| Formula | Space group | System | Theory | Remark | Result |
|---|---|---|---|---|---|
| rutile germanium dioxide | #136 | nitrogen–vacancy defect pair (N_O–V_O), charge 0, spin 1/2, about C2v symmetry, nucleus: Ge with 6 O at 1.87 to 1.92 Å, 5.33 Å from the atom with the most spin, mean of 4 alike | r2SCAN on HSE06 geometries | this charge is never the stable one; the isotropic part lacks core polarization | a_iso(⁷³Ge) -11.9 MHz; ⁷³Ge axial hyperfine parameter b (defined by A∥ = a + 2b) -0.10 MHz |
| MgO (magnesium oxide) | #225 | scandium–scandium defect pair (Sc_Mg–Sc_Mg), in its lowest form at each charge | r²SCAN | the pair may not be bound; not checked against measurements | lowest principal value of the elastic dipole tensor for q = +2, E_F = E_VBM (positive = expansive) 11.1 eV; median eigenvalue of P_ij for q = +2 and E_F = E_v (positive = lattice expansion) 11.3 eV; highest elastic dipole principal value for the defect with charge +2, Fermi level at the top of the valence band (expansion positive) 11.7 eV |
| monoclinic β polymorph of Ga₂O₃ (C2/m) with Ga-site Se doping (site fraction 4.17%, dopant density 1.6×10²¹/cm³) | - | periodic array of neutral dopants, site beside 4 O, at the undoped r2SCAN lattice, site symmetry m, no spin-orbit coupling | LAK on r2SCAN geometries | not checked against measurements; another form is close in energy, and other methods may prefer it | mean energy of the minority-spin Se p level in the conduction band (above the valence band edge) 5.23 eV; bottom of the minority-spin Se p level in the conduction band (above the valence band edge) 4.75 eV; top of the minority-spin Se p level in the conduction band (above the valence band edge) 5.71 eV; filling of the minority-spin Se p level in the conduction band 0.0 %; share on Se of the minority-spin Se p level in the conduction band 38 % |
| (0001)-oriented β-Si₃N₄ with 6.0 F per nm² and 6.0 NH per nm² | - | Cl atom (bonded to Zr; one of 4 alike) of intact adsorbed ZrCl4, coverage 0.67 per nm² | r2SCAN on r2SCAN+rVV10 geometries | - | atoms-in-molecules (AIM) charge on Cl in the ground state -0.58 e; atoms-in-molecules (AIM) charge on Cl with the core vacancy present and its charge counted 0.10 e; gain in QTAIM electron population of the adsorbate due to the core hole (exaggerates the charge transfer) 0.06; difference between the highest and lowest initial-state Cl 2p3/2 shifts of like atoms 0.19 eV |
| bare amorphous InGaZnO4 | - | band of the antisymmetric deformation of CH3 bonded to Ga (2 modes per cell) at the reacting site after the step AlMe2* → AlMe* + Me* (earlier: AlMe3 monomer dissociates at its bond to Me), 1.2 nm² cell | PBEsol | not checked against measurements; one small patch, and a learned potential made the glass; the product may have lower forms; rough, from few k-points | IR intensity per cell summed over both in-plane directions 1.6 km/mol |
| hydroxylated monoclinic HfO₂(-111) surface bearing 2.3 terminal OH and 2.3 bridging OH per nm² | - | reaction O-H* + O-Mg(C5H5)* → (O)2Mg* + CpH (later ligand exchange; following O-H* + MgCp2 → O-Mg(C5H5)* + CpH; the grafted Mg is bonded to two O and one OH of the surface), 1.31 nm² cell | RPBE//r2SCAN+rVV10 | not checked against measurements | reaction energy to the separated products 1.39 eV; ΔE_r to the adsorbed state, before desorption 0.89 eV; energy required to desorb the gaseous product 0.49 eV |
| P42/nmc tetragonal Hf₀.₂₅Zr₀.₇₅O₂, Ga on 6.25% of cation sites, compensating O vacancies on 1.56% of O sites | - | stress-free, one quasi-random Zr23Hf7Ga2O63 cell | r²SCAN | not checked against measurements | mean electronic dielectric constant 4.92 |
| Al(C₂H₅)₃* + Ti(CH₃)Cl₃* → Al(C₂H₅)₃Cl* + Ti(CH₃)Cl₂* on Al₃Ti(110) (Al termination) | - | - | harmonic transition-state theory on RPBE//rev-vdW-DF2 | the path's real top is probably higher; only an estimate, as no saddle converged; a reactant or product has no intact minimum | lg(k_rev/s⁻¹) at 300 °C, site-normalised, unit coverages 4.5 |
| product complex of the gas-phase ligand exchange MoO2(acac)2 + SiH2I2 → MoO2(acac)I + SiH2IOC(CH3)(CHC(CH3)(O)) | - | singlet; acac: acetylacetonate | ωB97M-V//ωB97X-D3(BJ) | not checked against measurements | H_rel (298 K, separated reactants as zero) -50.1 kJ/mol |
| amorphous gallium zinc oxide with an atomic Ga:Zn ratio of 1:1 | - | O atom (bonded to 3 Ga; 2.21 Å from the defect) at an O vacancy holding one H (charge +1; as H on metal; the missing O was bonded to 2 Ga and 1 Zn; nearest metals Ga at 1.5 Å, Ga at 2.1 Å, Zn at 2.3 Å, Ga at 3.3 Å and Ga at 3.4 Å) | r²SCAN | such values missed their lab check; a learned potential made the glass | ¹⁷O C_Q 6.39 MHz; electric field gradient asymmetry parameter 0.26 |
| ligand-dissociation step Rh(cyclo[CCHCHCHCH])(C₂H₄)₂* ⟶ Rh(C₂H₄)₂* + cyclo[CCHCHCHCH]* at the Rh(111) surface | - | - | harmonic transition-state theory on rev-vdW-DF2 | this method missed its lab check on barriers; an adsorbate's ring lies on the surface, and has nearly left its metal; the saddle has no imaginary mode on a rigid slab | log10 k_f(200 °C) in s⁻¹ 7.2; log10 k_f(300 °C) in s⁻¹ 8.2; log10 k_f(400 °C) in s⁻¹ 8.9 |
| substitutional indium (In_Al) near the interface in an amorphous Al₂O₃-on-InGa₃Zn₂O₈ stack, both layers amorphous | - | 1.4 Å into the amorphous Al2O3 from interface 1, at a site bonded to 4 O | HISS | one site in one model; shallow levels aren't counted | thermodynamically stable charge state for all Fermi levels in the gap of amorphous InGa₃Zn₂O₈ 0.00 e |
| amorphous indium gallium oxide with an atomic In:Ga ratio of 2:1 | - | O atom (bonded to 2 In and 2 Ga; 3.74 Å from the defect) at an O vacancy holding one H (charge -1; as H on metal; the missing O was bonded to 1 In and 2 Ga; nearest metals Ga at 1.8 Å, Ga at 2.0 Å, In at 2.4 Å, Ga at 2.8 Å and In at 3.1 Å) | LAK on r2SCAN geometries | such values missed their lab check; a learned potential made the glass; it may ionize in a larger cell; metals trap two of the electrons, and in HSE06 such forms are almost never as stable as charge +1; the sign means little, as η is near 1 | ¹⁷O C_Q -1.42 MHz |
| bare amorphous Al2O3 | - | recoil ejection of Al from the surface, kick along the outward normal to the Al atom, which has 4 Al-O bonds to the surface and lies 1.23 Å below the highest atom, 1.11 nm² cell at 0 K | r²SCAN | not checked against measurements; a learned potential made the glass | unrelaxed removal energy of neutral Al (all atoms fixed) 15.32 eV |
| interstitial H near the interface of amorphous Al2O3 on β-Ga2O3(-201) | - | 0.2 Å into the β-Ga2O3 from interface 1, bonded to 1 O at charge +1, bonded to 3 Al at charge -1 | HSE06 | one site in one model; one charge is only metastable; this method missed its lab check; includes rebonding | ΔQ between the relaxed geometries of charge states +1 and -1 5.4 amu^½ Å |
| Be-Si co-doped h-BN-like AlN (4.17% Be, 4.17% Si of cation sites), constrained to be planar | - | stress-free, one quasi-random Al44Be2Si2N48 cell | HSE06 on r2SCAN+rVV10 geometries | this method missed its lab check | calculated band gap (counting any defect levels) 4.63 eV |
| Ti₅Si₃ (pentatitanium trisilicide) | #193 | niobium diffusing by the vacancy mechanism, on Ti's site, paired with a vacancy of Ti | r²SCAN | not checked against measurements | solute–vacancy binding energy (positive = attractive) 0.04 eV |
| amorphous AlF3 | - | ligand transfer F* + BCl3 → Cl* + BFCl2, which hands Cl to a top Al atom (originally bonded to 5 F), 1.39 nm² cell | ωB97M-V//r2SCAN+rVV10 | r2SCAN+rVV10 missed its lab check on barriers; one site of one small amorphous model; the barrier may be largely the molecule's release from another site | reaction barrier with respect to the adsorbed reactant 0.53 eV; energy of the transition state relative to the isolated reactants -0.17 eV; reverse barrier from the adsorbed products 0.81 eV; highest overall barrier between any state and a later state, with the desorption step counted 0.67 eV |
| Al8SbAs7 | F-43m | Si on Al's site, an ordered alloy, on the 16e site with 3 As + 1 Sb neighbours at a mean 2.49 Å, with the pure elements as reservoirs | HSE06 | not checked against measurements | defect formation energy with E_F halfway between the VBM and CBM 1.10 eV; thermodynamically stable charge state at E_F = E_VBM + E_g/2 1 e; defect formation energy at the valence band maximum (q = +1) 0.27 eV |
| gaseous SiMeBr2 | - | name: dibromo(methyl)silicon | G0W0@ωB97X-D3(BJ)//ωB97X-D3(BJ) | not checked against measurements | E_B of occupied level 1 (numbered from the HOMO, degenerate levels grouped) 8.5 eV; E_B of occupied level 2 (numbered from the HOMO, degenerate levels grouped) 10.7 eV; E_B of occupied level 3 (numbered from the HOMO, degenerate levels grouped) 11.0 eV; E_B of occupied level 4 (numbered from the HOMO, degenerate levels grouped) 11.1 eV; E_B of occupied level 5 (numbered from the HOMO, degenerate levels grouped) 11.6 eV; E_B of occupied level 6 (numbered from the HOMO, degenerate levels grouped) 12.0 eV |
| bare Si(100), with buckled dimers (p(2×2)) | - | C atom (in C12H29N3Ta; bonded to 3 H and C; 1.6 Å above the adsorbate-free surface's top heavy atom; one of 2 alike) of reacted Ta(NtBu)(NEt2)3 (split into C12H29N3Ta (on Si) and C4H10N (on Si)), coverage 0.42 per nm² | PBEsol ΔSCF on r2SCAN+rVV10 geometries | not checked against measurements; other products may be lower | core-level C 1s binding-energy shift (relative to C bonded to 3 H and C in gaseous Ta(NtBu)(NEt2)3, C-C 1.53 Å) -0.23 eV |
| gas-phase reaction InBr3(py) → InBr3 + pyridine | - | py: pyridine | ωB97M-V//PBE0-D3(BJ) | this method missed its lab check | reaction Gibbs free energy at 700 K and 1 bar 10 kJ/mol |
| gaseous BCl2(O2CH) | - | name: dichloro(formato)borane | binary-encounter-Bethe (BEB) theory on G0W0 levels//ωB97X-D3(BJ) | not checked against measurements | electron-impact TICS at 100 eV 12.5 Å²; electron-impact TICS at 200 eV 10.2 Å²; electron-impact TICS at 500 eV 6.13 Å²; electron-impact TICS at 1000 eV 3.74 Å² |
| Ir(111)-(2×2)-O (fcc hollow, 1/4 ML) | - | band of the skeletal bend at CH bonded to two C and Ru (mixed with the C-C stretch of CH bonded to two C and Ru; the highest in wavenumber of 3 such; one mode per cell) at the reacting site after the step Ru(EtCp)2 → C14H17Ru* + H* (Ru(EtCp)2 dissociates at a C-H bond of an ethyl's CH3), 1.0 nm² cell | PBEsol | not checked against measurements; the product may have lower forms | integrated IR absorption intensity per cell, polarised along the surface normal 0.4 km/mol |